Computed values

rhombohedral Cd1 Cl6 Hf1 in R3, no. 146, atomically thin sheet, 2-layer slab
functional: DFT-PBE
remark: doubtful: the reference from which the result counts may be unsound
electron affinity: 4.34 eV